Simulation summary

We ran CCSD(T)//PBE0-D3(BJ) on the gas-phase reaction Cu(P(CH3)3)(acac) → Cu(acac) + P(CH3)3 (acac: acetylacetonate) (remark: not checked against measurements) and found that its reaction enthalpy at 298 K is 174.0 kJ mol⁻¹.
When the gas-phase oxidative addition Ru(CH3)Cp(CO) + SiH2Cl2 → Ru(SiH2Cl)(CH3)CpCl(CO) is calculated with ωB97M-V//ωB97X-D3(BJ) (remark: this method missed its lab check on transition metals' reaction enthalpies; the bond is only partly broken in the product), the enthalpy of reaction at 298 K is -94.5 kJ mol⁻¹, the Gibbs free energy change for the reaction at 100 °C and 1 bar is -20.1 kJ mol⁻¹, the Gibbs free energy change for the reaction at 200 °C and 1 bar is -0.2 kJ mol⁻¹, the Gibbs free energy change for the reaction at 300 °C and 1 bar is 19.6 kJ mol⁻¹ and the Gibbs free energy change for the reaction at 400 °C and 1 bar is 39.2 kJ mol⁻¹.
When the gas-phase ligand-exchange reaction RhH(CO)4 + SiH2Cl2 → RhCl(CO)4 + SiH3Cl is calculated with ωB97M-V//ωB97X-D3(BJ) (remark: not checked against measurements), the enthalpy of reaction at 298 K is 88.3 kJ mol⁻¹, the Gibbs free energy change for the reaction at 100 °C and 1 bar is 88.6 kJ mol⁻¹, the Gibbs free energy change for the reaction at 200 °C and 1 bar is 89.0 kJ mol⁻¹, the Gibbs free energy change for the reaction at 300 °C and 1 bar is 89.3 kJ mol⁻¹ and the Gibbs free energy change for the reaction at 400 °C and 1 bar is 89.7 kJ mol⁻¹.
We ran r2SCAN-D4//PBE0-D3(BJ) on the gas-phase reaction SnCl3(NHiPr) → SnCl3(NH2) + propene (remark: not checked against measurements) and found that its reaction enthalpy at 298 K is 73.8 kJ mol⁻¹.
When the gas-phase reaction Sn(iPr)(NMe2)3 + HF → SnF(NMe2)3 + C3H8 is calculated with ωB97M(2)//PBE0-D3(BJ) (remark: not checked against measurements), the reaction enthalpy at 298 K is -87.5 kJ mol⁻¹.
We ran r2SCAN-D4//PBE0-D3(BJ) on the gas-phase reaction SiHMe(OEt)2 + NH3 → SiH(NH2)(OEt)2 + CH4 and found that its reaction enthalpy at 298 K is -68.3 kJ mol⁻¹.
We ran ωB97M(2)//PBE0-D3(BJ) on the gas-phase reaction IrCp(CO)2 + H2 → IrH(CO)2 + CpH (remark: not checked against measurements) and found that its reaction enthalpy at 298 K is 235.5 kJ mol⁻¹.
When the gas-phase reaction BBr3 + H2S → BBr2(SH) + HBr is calculated with ωB97M-V//PBE0-D3(BJ) (remark: not checked against measurements), the reaction enthalpy at 298 K is -6.6 kJ mol⁻¹, the ΔrG (298 K, 1 bar) is -7 kJ mol⁻¹, the ΔrG (500 K, 1 bar) is -8 kJ mol⁻¹ and the ΔrG (700 K, 1 bar) is -9 kJ mol⁻¹.
When the gas-phase reaction Sb(NEt2)3 → SbH(NEt2)2 + EtN=CHMe is calculated with PBE0-D3(BJ) (remark: not checked against measurements), the reaction enthalpy at 298 K is 93.7 kJ mol⁻¹ and the reaction entropy at 298 K and 1 bar is 203 J/(mol K).
We ran r2SCAN+rVV10//PBE0-D3(BJ) on the gas-phase reaction Zr(CH3)2Cp2 → Zr(CH3)Cp2 + CH3 (remark: not checked against measurements) and found that its reaction enthalpy at 298 K is 243.4 kJ mol⁻¹.
When the gas-phase reaction MoO2Br2 + Si(NH2)(OSiH3)3 → MoO2(NHSi(OSiH3)3)Br + HBr (second reactant: a molecular model of an amino group on oxide; surface modeled: silicon oxynitride) is calculated with PW6B95-D3(BJ)//ωB97X-D3(BJ) (remark: not checked against measurements), the enthalpy of reaction at 298 K is 22.5 kJ mol⁻¹.
We ran ωB97M-V//ωB97X-D3(BJ) on the gas-phase ligand exchange Ni(CH2CHCH2)Cp + BH3 → NiHCp + BH2CH2CHCH2 (remark: not checked against measurements) and found that its enthalpy of reaction at 298 K is 72.7 kJ mol⁻¹, its Gibbs free energy change for the reaction at 100 °C and 1 bar is 49.7 kJ mol⁻¹, its Gibbs free energy change for the reaction at 200 °C and 1 bar is 43.5 kJ mol⁻¹, its Gibbs free energy change for the reaction at 300 °C and 1 bar is 37.3 kJ mol⁻¹ and its Gibbs free energy change for the reaction at 400 °C and 1 bar is 31.1 kJ mol⁻¹.
We ran CCSD(T)//ωB97X-D3(BJ) on the abstraction reaction YCl3 + SiH3 → YCl2 + SiH3Cl in the gas phase (remark: the same calculation in ωB97M-V missed its lab check on transition metals' reaction enthalpies) and found that its enthalpy of reaction at 298 K is 63.3 kJ mol⁻¹.
When the gas-phase reaction BMe2(StBu) → BMe2(SH) + Me2C=CH2 is calculated with ωB97M-V//PBE0-D3(BJ) (remark: not checked against measurements), the reaction enthalpy at 298 K is 67.9 kJ mol⁻¹, the ΔrG (298 K, 1 bar) is 14 kJ mol⁻¹, the ΔrG (500 K, 1 bar) is -23 kJ mol⁻¹ and the ΔrG (700 K, 1 bar) is -59 kJ mol⁻¹.
We ran r2SCAN-D4//PBE0-D3(BJ) on the gas-phase reaction AlCl2(OEt) → AlHCl2 + MeCHO (remark: not checked against measurements) and found that its reaction enthalpy at 298 K is 193.6 kJ mol⁻¹.
We ran rev-vdW-DF2//PBE0-D3(BJ) on the gas-phase reaction CH3C(NH)NH2 → CH3CN + NH3 (remark: not checked against measurements) and found that its reaction enthalpy at 298 K is 46.5 kJ mol⁻¹.
When the gas-phase abstraction Rh(C2H4)2(acac) + H → Rh(CH3C(O)CHC(CH2)O)(C2H4)2 + H2 (acac: acetylacetonate) is calculated with PW6B95-D3(BJ)//ωB97X-D3(BJ) (remark: the same calculation in ωB97M-V missed its lab check on transition metals' reaction enthalpies), the enthalpy of reaction at 298 K is -43.4 kJ mol⁻¹.
We ran ωB97M-V//PBE0-D3(BJ) on the gas-phase reaction CH2NCCH → CH2N + CHC (remark: not checked against measurements) and found that its reaction enthalpy at 298 K is 457.6 kJ mol⁻¹.
When the gas-phase reaction CH2CHCHCCH2 → CH2CCHCCH + H2 is calculated with CCSD(T)//PBE0-D3(BJ) (remark: not checked against measurements), the reaction enthalpy at 298 K is 183.3 kJ mol⁻¹.
We ran PBE0-D3(BJ) on the gas-phase reaction Cu(hfac)2 → Cu(CF3C(O)CHCO)(hfac) + CF3 (hfac: hexafluoroacetylacetonate) (remark: not checked against measurements) and found that its reaction enthalpy at 298 K is 304.9 kJ mol⁻¹ and its reaction entropy at 298 K and 1 bar is 221 J/(mol K).
When the gas-phase reaction Hf(CH3O)(MeCp)2(CH3) + B(OH)(OSiH3)2 → Hf(OB(OSiH3)2)(CH3O)(MeCp)(CH3) + MeCpH (second reactant: a molecular model of boron's hydroxyl; surface modeled: silica; MeCpH: 1-methylcyclopentadiene) is calculated with ωB97M-V//ωB97X-D3(BJ) (remark: not checked against measurements), the enthalpy of reaction at 298 K is -13.4 kJ mol⁻¹, the Gibbs free energy change for the reaction at 100 °C and 1 bar is -17.6 kJ mol⁻¹, the Gibbs free energy change for the reaction at 200 °C and 1 bar is -17.9 kJ mol⁻¹, the Gibbs free energy change for the reaction at 300 °C and 1 bar is -18.0 kJ mol⁻¹ and the Gibbs free energy change for the reaction at 400 °C and 1 bar is -18.0 kJ mol⁻¹.
When the gas-phase abstraction SiBr4 + SiH3 → SiBr3 + SiH3Br is calculated with r2SCAN-D4//ωB97X-D3(BJ), the enthalpy of reaction at 298 K is -20.8 kJ mol⁻¹.
When the gas-phase reaction Zr(nPr)Cl3 → ZrHCl3 + propene is calculated with ωB97M-V//PBE0-D3(BJ) (remark: not checked against measurements), the reaction enthalpy at 298 K is 129.4 kJ mol⁻¹, the ΔrG (298 K, 1 bar) is 82 kJ mol⁻¹, the ΔrG (500 K, 1 bar) is 47 kJ mol⁻¹ and the ΔrG (700 K, 1 bar) is 13 kJ mol⁻¹.
We ran CCSD(T)//ωB97X-D3(BJ) on the gas-phase ligand-exchange reaction MoCl5 + Zn(C2H5)2 → Mo(C2H5)Cl4 + Zn(C2H5)Cl (remark: not checked against measurements) and found that its enthalpy of reaction at 298 K is -105.2 kJ mol⁻¹.